| crystal | symmetry | system | method | remark | density of states within about 0.2 eV of the Fermi level [states/eV per atom] |
|---|---|---|---|---|---|
| Pt2AuAg3 | P-3m1 | (0001) surface, 14.1 Å film | r2SCAN+D3(BJ) | doubtful | 0.360 |
| Cu3Au-type Pt3In | - | (311)-oriented surface, slab thickness = 4.8 Å | DFT-r2SCAN | - | 0.956 |
| YFePdSi2 | I-4m2 | (100) surface, 5.9 Å film | DFT-HSE06 | doubtful | 0.365 |
| ordered Hf0.5Ti1.5CAs | P3m1, trigonal | (11-20)-oriented surface, slab thickness = 6.4 Å | DFT-PBEsol | - | 0.572 |